DFT results

| compound | system | method | remark | result |
|---|---|---|---|---|
| a free-standing (-111) film of 5 cation layers cut from monoclinic (P21/c) HfO2 | with 4 HF taken up on each face per 44 Å² cell | r2SCAN+rVV10 | not checked against measurements | mean interplanar spacing of cation planes 1 and 2 over both film surfaces, indexed from each surface inwards 3.162 angstrom; mean interplanar spacing of cation planes 2 and 3 over both film surfaces, indexed from each surface inwards 3.150 angstrom |
| a free-standing (-101) film of 8 cation layers cut from monoclinic (P21/c) ZrO2 | with 3 H2O taken up on each face per 35 Å² cell | r2SCAN+rVV10 | not checked against measurements | mean interplanar spacing of cation planes 1 and 2 over both film surfaces, indexed from each surface inwards 2.053 angstrom; mean interplanar spacing of cation planes 2 and 3 over both film surfaces, indexed from each surface inwards 2.002 angstrom; mean interplanar spacing of cation planes 3 and 4 over both film surfaces, indexed from each surface inwards 1.990 angstrom; mean interplanar spacing of cation planes 4 and 5 over both film surfaces, indexed from each surface inwards 2.002 angstrom |